Formula & Symmetry & Case & Functional & Remark & Surface energy per unit area [J m-2] \\
\hline
MgZnSi2O6 & C2/c & (001) surface, 7.4 Å film & rigid-ion Morse (force field) & - & 1.7 \\
orthorhombic Ag-In compound Ag₃In (001) surface & Pmmn, no. 59 & 10.2 Å film & TM & doubtful: it includes the strain energy of another functional's geometry & 1.0 \\
Rh4CoNi5 & C2/m & (100) surface, 6.4 Å film & DFT (r2SCAN) & - & 2.3 \\
hexagonal Zr₂NiAsP (11-20) surface & P6₃/mmc, no. 194 & 7.6 Å film & BEEF-vdW & doubtful: it includes the strain energy of another functional's geometry & 1.8 \\